PET-OMAD-S+D3(BJ) (machine-learned potential) run on ScInN2 [P4/mmm], (110) surface, 4.5 Å film finished: specific surface energy = 1.52 J/m2